Calculated properties

beta-Ga2O3 (space group C2/m), Ti substitutional on Ga adjacent to a Li substitutional on Ga, ground-state configuration in each charge state by HSE06 (remark: not checked against measurements) -> relaxation volume (charge 0) 2.9 Å³
peroxyacetic acid/HF oxidation of the Ge-Ge bond in GeH(GeH3)(OH)-GeH3, a cluster model of germanium, in water, 3 extra explicit H2O, preassociated etchant at 1 mol/L, multistep oxidation by B3LYP-D4/C-PCM (remark: this method missed its lab check; B3LYP-D4 and ωB97M-V disagree, so the saddle may be misplaced; ωB97M-V's barriers for Ge and SiGe are far above those from measured etch rates) -> Gibbs energy rise at 25 °C (between the two points that set ωB97M-V's barrier) 75.6 kJ/mol
the reaction CH2CH* → CH2C* + H* on Al/Cu-terminated η2-CuAl(001) (axes b < c < a) by harmonic transition-state theory on optB88-vdW//rev-vdW-DF2 (remark: the same calculation in rev-vdW-DF2 missed its lab check on barriers) -> log10 of the forward rate constant in s⁻¹ (200 °C) -1.5, log10 of the forward rate constant in s⁻¹ (300 °C) 1.2, log10 of the forward rate constant in s⁻¹ (400 °C) 3.0, log10 of the backward rate constant in s⁻¹ (300 °C, per site at unit coverages) 4.1
bare Si(100), with buckled dimers (p(2×2)), Cl atom (bonded to Si of the surface; one of 2 alike) of reacted MoCl5 (split into Cl3Mo (on Si) and 2 × Cl (on Si)), coverage 0.85 per nm² by PBEsol ΔSCF on r²SCAN+rVV10 geometries (remark: not checked against measurements; other products may be lower) -> core-level Cl 2p3/2 binding-energy shift (relative to Cl bonded to H in gaseous HCl) -3.43 eV
amorphous Si2N2O with NH2, OH and NH surface densities of 1.7, 3.4 and 3.4 nm⁻², respectively, etch step (*O)Si(OH)3 + H2O(g) → *OH + Si(OH)4(g) (H2O breaking the last Si-O back bond, with a neighbouring group of the surface as the proton's relay; once the site has reacted with 2 H2O), four-coordinate Si site, Si-O = 1.62/1.62/1.63/1.63 Å in the initial state, 1.62 Å bond dissociates, 1.18 nm² periodic cell by HSE06-D3(BJ)//r²SCAN+rVV10 (remark: its edge-sharing tetrahedra may be unusually reactive; one patch of a glass that a learned potential made; one site of one small amorphous model; the surface is metastable, as it has a lower form) -> calculated gap of the thin slab with its surface states (after the step, with any gaseous product gone) 5.22 eV, highest occupied level of the slab (after the step, with any gaseous product gone, relative to vacuum) -6.57 eV, lowest unoccupied level of the slab (after the step, with any gaseous product gone, relative to vacuum) -1.35 eV
Zn at the coincidence-lattice interface between Ir(111) and Si-terminated 3C-SiC(111), area per solute 0.77 nm², supercell with 4:3 surface cells, rotation angle 30°, in-plane strains in SiC of 1.9% and 1.9% by PBEsol (remark: the same calculation in r2SCAN missed its lab check; an idealized interface, with no sites tried inside the SiC; the conductor would break within itself first) -> Rice-Wang change in the work of separation per solute atom (negative if embrittling) (solute on the Ir fracture surface) -0.20 eV
zinc-blende GaSb (space group F-43m), Ti on Ga's site, net spin 1 μB at charge 0 and 2 μB at charge -1 by DD-r²SCAN (remark: such barriers missed their lab check, and real ones can be far lower) -> classical capture barrier from the configuration-coordinate curves (electron capture at charge 0) 0.17 eV, Marcus capture barrier (electron capture at charge 0) 0.17 eV, Marcus capture barrier (hole capture at charge -1) 0.90 eV
amorphous multicomponent oxide with In, Ga and Zn cations in a mole ratio of 5:1:6, Zn atom (bonded to 4 O; 3.77 Å from the defect) at an O vacancy holding one H (charge -1; as H on metal; the missing O was bonded to 2 In and 1 Ga; nearest metals Ga at 1.6 Å, In at 1.7 Å, In at 2.4 Å, Zn at 3.3 Å and Zn at 3.7 Å) by r²SCAN (remark: not checked against measurements; a learned potential made the glass; it may ionize in a larger cell; metals trap two of the electrons, and in HSE06 such forms are almost never as stable as charge +1; without the cell's charged background, about 0.2 eV higher per unit of positive charge; with the core hole its sign may differ) -> initial-state Zn 1s binding-energy shift (relative to its element's mean in the defect-free film) 0.27 eV, initial-state Zn 1s binding-energy shift (relative to the same atom without the defect) -0.05 eV
N on Si's site near the interface of SiO2 on Si(001) (model 2), 8.3 Å into the Si from interface 1 by HISS (remark: one site in one model; the same calculation in HSE06 missed its lab check) -> transition level above valence band of Si (+1/0) 0.45 eV, transition level above valence band of Si (0/-1) 1.21 eV
antipolar Pbca phase of ZrO2 with 12.5% Ce substitution on the cation sublattice, coherent with the (111) plane of the polar phase at 0% biaxial strain, in its own most stable orientation, one SQS supercell (Zr28Ce4O64) by PBEsol (remark: not checked against measurements) -> calculated band gap (counting any defect levels) 2.11 eV
monoclinic O2Zr, Ir substitutional on Zr, q = 0, S = 1/2, approximately C1 symmetry by r²SCAN on HSE06 geometries -> net spin on all the Ir atoms 0.71 electrons, net spin on all the O atoms 0.27 electrons, net spin on all the Zr atoms 0.02 electrons
pristine copper (110) substrate, surface Cu atom (bonded to H and 7 Cu; level with the adsorbate-free surface's top heavy atom; one of 2 alike) beside the adsorbed product of the step H2O → OH* + H* (H2O dissociates at a bond to H), at a coverage of 0.93/nm² by RPBE ΔSCF on r²SCAN+rVV10 geometries (remark: the product may have lower forms) -> core-level Cu 2p3/2 binding energy (from the Fermi level, calibrated to one measured line) 932.60 eV, core-level Cu 2p3/2 binding-energy shift (relative to the substrate's own line) -0.21 eV
gas-phase abstraction Rh(MeCp)(chd) + O → Rh(cyclo[CH2CHCHCHCHCH])(MeCp) + OH, chd: 1,3-cyclohexadiene by ωB97X-D3(BJ) -> Hirshfeld charge on the Rh in the first product 0.30 e, O-H distance (new bond in the second product) 0.98 Å, O-H Mayer bond order (new bond in the second product) 0.99, Hirshfeld charge on the O in the second product -0.17 e
HfSiO4 (space group I41/amd), Sc on Hf's site, charge -1, atom: Si with 4 O at 1.61 to 1.63 Å, 3.0 Å from the defect by HSE06 ΔSCF on r²SCAN geometries (remark: such values missed their lab check; the frozen core may make Si's shifts 10 to 20% too large) -> core-level Si 2p binding-energy shift (relative to the perfect crystal) -0.50 eV
CoSi2 (space group Fm-3m), gallium atoms randomly occupying silicon lattice sites, c = 2.9/100 per lattice site, or 4% relative to Si sites only, static ions, directional average by r²SCAN + Kubo-Greenwood on PBEsol geometries (remark: the extrapolation to zero broadening is over 20% unsure) -> residual resistivity 4.2 μΩ cm, residual resistivity per defect concentration 1.4 μΩ cm per % of sites
Si2Zr (space group Cmcm), free-standing (110) nanofilm (thickness 1.91 nm), 32 atomic planes, both surfaces truncated at the Si plane 0.37 Å above the next Si plane, current in the [001] direction at 300 K by r²SCAN (remark: not checked against measurements) -> ballistic conductance per width 5.64 G₀/nm, ballistic conductance per cross-sectional area 0.229 ×10¹⁵ S/m², ratio to the bulk's ballistic conductance per area 0.611, ratio to the bulk's conductivity (at the same constant relaxation time) 0.328
reaction MoCp(CO)2(NO)* + O* → MoCp(CO)(NO)* + CO2* on Mo(321) precovered with 10.8 O per nm², A = 1.67 nm² by RPBE//rev-vdW-DF2 (remark: the barrier may be too high, as the path starts above the reactants' lowest state; the layer rearranges into a higher form than its reference, and a lower one may exist; the clean surface's cell may differ in width; the clean surface's value is doubtful) -> energy of the transition state less that on the clean surface, both relative to the gas 4.25 eV
gas-phase oxidative addition WCp2 + SiH2Cl2 → W(SiH2Cl)Cp2Cl by ωB97X-D3(BJ) -> reaction entropy at 298 K and 1 bar -195.6 J/(mol K), zero-point contribution to the reaction enthalpy 14.7 kJ/mol
trigonal Te (space group P3121), interstitial Co by DD-RSH-CAM (remark: this charge state isn't settled) -> distance from the Co atom to its nearest neighbour, Te (charge +1) 2.71 Å
reaction AlCpCl* → Al(Cp)* + Cl* on Al/Ru-terminated RuAl(110) by RPBE//rev-vdW-DF2 (remark: this method puts whole depositions too far uphill; an adsorbate's ring lies on the surface, and has nearly left its metal) -> reaction energy (each species adsorbed separately) 0.67 eV
reaction Rh(hfac)(CO)2* → Rh(CF3C(O)CC(CF3)O)(CO)2* + H* on Rh(111) precovered with 7.6 H per nm², 1.57 nm² cell, hfac: hexafluoroacetylacetonate by r²SCAN+rVV10//rev-vdW-DF2 (remark: the same calculation in rev-vdW-DF2 missed its lab check on clean surfaces' barriers; the slab's lower magnetic state isn't used) -> activation barrier from the adsorbed reactant 1.43 eV, energy of the transition state relative to the gas-phase reactant -2.46 eV, energy of the transition state less that on the clean surface, both relative to the gas 0.31 eV
β-Si3N4(0001) surface with 6.0 NH2/nm² and 6.0 NH/nm², reaction N-H* + SiH3(NEt2) → N-SiH3* + HNEt2 (first ligand exchange), simulation cell of area 1.50 nm² by HSE06-D3(BJ)//r²SCAN+rVV10 with a ωB97M-V cluster correction (remark: not checked against measurements) -> adsorption energy before reaction (negative if bound) -0.56 eV, reaction energy (from the separated reactants to the separated products) -0.47 eV, reaction energy (from the separated reactants to the adsorbed products, before desorption) -0.77 eV, desorption energy of the gaseous product 0.30 eV
polar orthorhombic (Pca21) HfO2 with Sn on 6.25% of the cation sites, ε = 0% (biaxial), (001) film, Hf30Sn2O64 SQS supercell, uniform P reversal along the tetragonal-mediated path by r²SCAN (remark: the same calculation in r2SCAN+rVV10 missed its lab check; real films switch at far lower fields) -> intrinsic coercive field from the path's steepest slope (forward) 19.6 MV/cm, intrinsic coercive field from the path's steepest slope (backward) 19.8 MV/cm
c-In2O3, Ir substitutional on In, charge +2, spin 1, on the In site with 6 O at a mean 2.18 Å, about Ci symmetry, nucleus: O with 1 Ir at 1.91 Å and 3 In at 2.27 to 2.40 Å, 1.91 Å from the atom with the most spin, mean of 2 alike by DD-PBE0 on HSE06 geometries -> isotropic ¹⁷O hyperfine coupling a -8.57 MHz, axial ¹⁷O hyperfine coupling b (A∥ = a + 2b) 9.70 MHz, quadrupole coupling eQVzz/h of ¹⁷O -3.41 MHz, net spin on the atom (in its Voronoi cell) 0.229 electrons
amorphous multicomponent oxide with In, Ga and Zn cations in a mole ratio of 1:2:1, O atom (bonded to 2 In and 2 Ga; 3.17 Å from the defect) at interstitial H (charge -1; as H on metal; nearest metals Ga at 1.7 Å, In at 2.1 Å, Zn at 3.5 Å, Ga at 3.6 Å and Ga at 3.8 Å) by LAK on r²SCAN geometries (remark: such values missed their lab check; a learned potential made the glass; usually not the lowest form at this charge; includes a lasting rearrangement of the glass) -> quadrupole coupling C_Q of ¹⁷O -1.72 MHz
amorphous multicomponent oxide with In, Ga and Zn cations in a mole ratio of 5:1:3, In atom (neighbours O at 2.11, 2.12, 2.13, 2.14 and 2.21 Å; nearest metal In at 3.09 Å; 5.58 Å from the defect) at an O vacancy holding one H (charge 0; as H on metal; the missing O was bonded to 1 Ga and 2 Zn; nearest metals Zn at 1.6 Å, Zn at 2.0 Å, Ga at 2.3 Å, In at 3.1 Å and Ga at 3.4 Å) by LAK on r²SCAN geometries (remark: a learned potential made the glass; it may ionize in a larger cell; this form is never the stable one in HSE06) -> net s spin on the atom (in its PAW sphere) 0.009 electrons, net p spin on the atom (in its PAW sphere) 0.013 electrons, net d spin on the atom (in its PAW sphere) 0.011 electrons
freestanding (101)-oriented nonpolar Pbcn Hf0.5Zr0.5O2 thin film with a thickness of 8 cation layers, Miller indices referred to a 4.9 × 5.7 × 5.2 Å cell, alternating Hf and Zr planes, 3 H2O adsorbed per 41 Å² cell on each surface by r²SCAN+rVV10 (remark: this method missed its lab check; the bare film is only metastable) -> energy change from the bare film (per H2O taken up, negative if favorable) -1.558 eV
SiH3Cl* → SiH2Cl* + H* step on Ni/Si-terminated NiSi(111) carrying 1.9 preadsorbed N,N'-dimethylacetamidinate (Me-amd) ligands per nm², 1.54 nm² cell, Me-amd: N,N'-dimethylacetamidinate by harmonic transition-state theory on RPBE//rev-vdW-DF2 (remark: the layer rearranges into a higher form than its reference, and a lower one may exist; the search may have missed a lower arrangement of the layer; the barrier may be too low, as DFT didn't follow the whole path; getting through the layer probably has a higher barrier) -> log10 of the backward rate constant in s⁻¹ (300 °C, per site at unit coverages) 0.3, log10 of the reaction probability per collision from the gas (300 °C, if the layer doesn't block it) -4.4
near-interface H interstitial in HfSiO4/Si(001), 7.9 Å inside the Si at interface 2, the lower (001) face against HfSiO4, bonds to 2 Si in the +1 charge state and to 1 Si in the -1 charge state by HSE06 (remark: one site in one model; this method missed its lab check) -> transition level above valence band of Si (+1/-1) 0.78 eV, transition level below conduction band of Si (+1/-1) 0.34 eV, transition level above valence band of amorphous HfSiO4 (+1/-1) 4.04 eV, transition level below conduction band of amorphous HfSiO4 (+1/-1) 1.86 eV
hydroxylated (101) face of α-cristobalite SiO2 with 4.9 OH nm⁻² present as single silanols, band of the O-H stretch of OH bonded to Al and Hf (one mode per cell) at the reacting site after the step Hf-O-H* + AlMe3 → Hf-O-AlMe2* + CH4 (earlier: HfCl4 binds at O-H and loses Cl as HCl, then H2O replaces the grafted group's Cl with OH, releasing HCl (three times)), simulation cell of 1.6 nm² by rev-vdW-DF2 (remark: such values missed their lab check in r2SCAN+rVV10; the product may have lower forms) -> harmonic wavenumber 3730 cm-1
the aqueous cleavage of the Ge-N bond of GeF3-NH2 (a cluster model of the oxidised surface of a nitride of Ge) by HF2⁻, 3 further explicit waters, etchant at 1 mol/L, associative path by PBE0-D3(BJ)/SMD//B3LYP-D4 (remark: this method missed its lab check) -> Gibbs energy of the reactant complex relative to the separated reactants (25 °C) 26.0 kJ/mol, Gibbs energy of the first intermediate relative to the separated reactants (adduct, 25 °C) -12.9 kJ/mol, Gibbs energy of the second transition state relative to the separated reactants (2 H transfers, 25 °C) -13.6 kJ/mol, Gibbs energy of the second intermediate relative to the separated reactants (adduct, 25 °C) -24.9 kJ/mol, Gibbs energy of the third transition state relative to the separated reactants (3 H transfers, 25 °C) -25.4 kJ/mol, Gibbs energy of the third intermediate relative to the separated reactants (adduct, 25 °C) -47.6 kJ/mol
a-InGaZnO4 (6.9 OH/nm²), Hf atom (in C4H12HfN2; bonded to 2 N, and to 3 O of the surface) of the adsorbed product of the step O-H* + O-Hf(NMe2)3* → (O)2Hf(NMe2)2* + HNMe2 (earlier: Hf(NMe2)4 binds at O-H and loses NMe2 as HNMe2), at a coverage of 0.86/nm² by PBEsol ΔSCF on r²SCAN+rVV10 geometries (remark: its lab check passed, but had no case like this; one small patch, and a learned potential made the glass; the surface is metastable, as it has a lower form; its calibration, in a metal, may not carry over; the product may have lower forms; less sure for a transition metal in a compound) -> core-level Hf 4f7/2 binding energy (from the vacuum level of the adsorbate-free surface, calibrated to one measured line) 19.76 eV